Calculated properties

Compound	Symmetry	Case	Functional	Result
Y₃Cm₂P₄	R-3m	-	DFT-r2SCAN	D_calc 6.46 g/cm^3; ΔE vs. competing phases 46 meV/atom; crystal binding energy relative to isolated atoms 5.29 eV atom⁻¹; density of states at the Fermi level 0.33 per eV per atom
Ra₄Sr₂Bi₂O₁₁	I4/mmm	-	DFT-r2SCAN	D_calc 8.00 g/cm^3; crystal binding energy relative to isolated atoms 4.64 eV atom⁻¹
CsInTe2	I4/mcm	-	r2SCAN+rVV10	D_calc 5.38 g/cm^3; ΔE vs. competing phases -73 meV/atom; crystal binding energy relative to isolated atoms 3.03 eV atom⁻¹
Na2MnI4	Pbam	-	r2SCAN+U+rVV10	D_calc 4.30 g/cm^3; ΔE vs. competing phases 38 meV/atom
Zr₃H₄	Fd-3m	-	DFT-r2SCAN	D_calc 5.65 g/cm^3; crystal binding energy relative to isolated atoms 4.24 eV atom⁻¹; density of states at the Fermi level 0.161 per eV per atom
La2Mn7O10	P-1	-	r2SCAN+U	D_calc 5.33 g/cm^3; ΔE vs. competing phases 110 meV/atom
BaAg(CN)3	P21/m	-	DFT-r2SCAN	D_calc 3.23 g/cm^3; crystal binding energy relative to isolated atoms 5.42 eV atom⁻¹
Hf₃Ge₂B₄	R-3m	spin-restricted	DFT-PBE	D_calc 10.19 g/cm^3; crystal binding energy relative to isolated atoms 6.48 eV atom⁻¹; density of states at the Fermi level 0.16 per eV per atom
Sr₂Ge₅S₁₂	P1	-	DFT-r2SCAN	D_calc 3.10 g/cm^3; ΔE vs. competing phases 81 meV/atom; crystal binding energy relative to isolated atoms 3.85 eV atom⁻¹
AgUF6	P42/m	-	r2SCAN+U	D_calc 6.55 g/cm^3; ΔE vs. competing phases -56 meV/atom
BaMnBiSb	Imm2	-	DFT-r2SCAN	D_calc 6.74 g/cm^3; ΔE vs. competing phases -16 meV/atom; crystal binding energy relative to isolated atoms 3.31 eV atom⁻¹; density of states at the Fermi level 0.04 per eV per atom
elpasolite Rb₂NaAlF₆	Fm-3m	-	DFT-r2SCAN	D_calc 3.93 g/cm^3; ΔE vs. competing phases -46 meV/atom; crystal binding energy relative to isolated atoms 4.60 eV atom⁻¹
CsSnN	F-43m	-	vdW-DF3-opt2	D_calc 5.26 g/cm^3; ΔE vs. competing phases 249 meV/atom
NiFeO(AsO4)	Imma	-	DFT-r2SCAN	D_calc 4.75 g/cm^3; ΔE vs. competing phases 51 meV/atom; crystal binding energy relative to isolated atoms 4.68 eV atom⁻¹
RbZn₄As₃	P-6m2	-	r2SCAN+rVV10	D_calc 5.31 g/cm^3; ΔE vs. competing phases 32 meV/atom; crystal binding energy relative to isolated atoms 2.44 eV atom⁻¹
TiAu₂	Cmcm	-	DFT-r2SCAN	D_calc 14.55 g/cm^3; ΔE vs. competing phases -66 meV/atom; crystal binding energy relative to isolated atoms 4.33 eV atom⁻¹; density of states at the Fermi level 0.33 per eV per atom